Within DFT-HSE06, InCo2TiN (space group P4/mmm, tetragonal) is found to have a computed band gap of 0.00 eV.

ordered In0.25Ga0.75N (space group Cm, monoclinic) was studied in PET-MAD-S 1.6+D3(BJ) (machine-learned potential), where its formation energy equals -0.54 eV per atom.

V_Se⁰ (site 2 of 3) in a sheet of GaSe (36-atom cell) was studied in DFT-PBE, where its electron affinity equals 3.92 eV.

Within PBE+D4, EuGe2-type CaSi2 is found to have a density of states within about 0.2 eV of the Fermi level of 0.189 states/eV per atom and a mean Fermi velocity of 6.709 10⁵ m/s.